Compound; System; Theory; Remark; Lowest-formation-energy charge state at the VBM of monoclinic HfO2 [e]; q_stable (EF at CBM of m-HfO2) [e]
an O vacancy with added N near the interface of monoclinic HfO2(001) on amorphous SiO2; 0.8 Å into the monoclinic HfO2 from interface 2; HISS; "one site in one model; shallow levels aren't counted; the passivant doesn't stay bonded at the defect; includes a wider rearrangement of the stack; a more oxidized form may be more stable"; 5; -1